Calculated properties

Within r²SCAN+rVV10, rhombohedral Mg₃MoO₆ (space group R3̄) is found to have a density of 4.11 g cm⁻³, a formation energy with respect to competing phases of 51 meV/atom and a cohesive energy of the solid of 5.52 eV per atom.
triclinic Li₄Mn₃Ti₅O₁₆ (space group P1) was studied in r²SCAN+U, where its density equals 3.82 g cm⁻³ and its formation energy with respect to competing phases equals 22 meV/atom.
trigonal Nb₃SBr₆Cl (space group P3m1) was studied in r²SCAN+rVV10, where its density equals 5.02 g cm⁻³, its formation energy with respect to competing phases equals 10 meV/atom and its cohesive energy of the solid equals 4.31 eV per atom.
tetragonal Rh₂Zn₃ (space group I4/mmm) was studied in r2SCAN meta-GGA, where its density equals 9.98 g cm⁻³, its formation energy with respect to competing phases equals 38 meV/atom, its cohesive energy of the solid equals 3.47 eV per atom and its density of states at the Fermi level equals 0.32 per eV per atom.
Within r2SCAN meta-GGA, trigonal RhAuBi₂ (space group P3̄m1) is found to have a density of 12.71 g cm⁻³, a formation energy with respect to competing phases of 54 meV/atom, a cohesive energy of the solid of 3.47 eV per atom and a density of states at the Fermi level of 0.57 per eV per atom.
PbPd2O4 (space group I41/a) was studied in DFT (PBEsol), where its density equals 9.44 g cm⁻³, its formation energy with respect to competing phases equals -25 meV/atom and its density of states at the Fermi level equals 0.48 per eV per atom.
orthorhombic CdGaSbTe (space group Pmn2₁) was studied in r²SCAN+rVV10, where its density equals 5.72 g cm⁻³, its formation energy with respect to competing phases equals 30 meV/atom and its cohesive energy of the solid equals 2.75 eV per atom.
monoclinic Li₅YS₄ (space group P2/m) was studied in r2SCAN meta-GGA, where its density equals 2.40 g cm⁻³, its formation energy with respect to competing phases equals 17 meV/atom and its cohesive energy of the solid equals 4.12 eV per atom.